Rb₂BeO₂ in I4/mmm was studied in SCAN+rVV10, where its hole mass (harmonic mean over directions) equals 2.195 m_e.
CaS in P63/mmc (-1% uniaxial strain along [11-20]) was studied in r2SCAN, where its energy relative to the unstrained cell equals 0.758 meV/atom and its uniaxial stress, positive in tension equals -0.958 GPa.